Simulation summary

- InGaSSe (P-6m2): LDA orientationally averaged effective hole mass (harmonic average) 0.259 m0
- Hf4NiP (P4/mcc): PBE volume 17.9 Å³/atom